- wurtz-stannite CdAg2SiS4, Sb(Si), on 1 of 4 sublattice sites: r2SCAN+rVV10 substitution energy E_sub 2.68 eV
- ordered Zr1.75Ti0.25Co (#12), close dopant pair: rev-vdW-DF2 density of states N(E) averaged over approximately EF ± 0.4 eV 1.140 states/eV per atom
- (11-20) Ni2PtSi4 surface (#166), 9.2 Å thick film: hybrid DFT (HSE06) theoretical Eg 0.00 eV
- WV2 (#12): DFT-PBEsol density of states N(E) averaged over approximately EF ± 0.4 eV 1.129 states/eV per atom, modulus of rigidity (Hill average) 79.17 GPa, E_Hill 213.7 GPa, Hill-averaged Poisson ratio 0.350, polycrystalline P-wave velocity 5.490 km/s, polycrystalline shear wave velocity 2.638 km/s